Simulation summary

* Al4B6O15 in R3, interstitial H: r2SCAN, against HSE06's band edges donor level below the CBM 3.84 eV, ionisation energy of the defect's deepest level with respect to the closer band edge 3.84 eV, acceptor charge transition level referenced to the VBM 3.93 eV, E_f(H_i⁺, E_F = E_VBM) -2.02 eV
* anatase TiO2 in I41/amd, interstitial F: r2SCAN, against HSE06's band edges donor level below the CBM 1.45 eV, acceptor charge transition level referenced to the VBM 2.18 eV, ionisation energy of the defect's deepest level with respect to the closer band edge 1.45 eV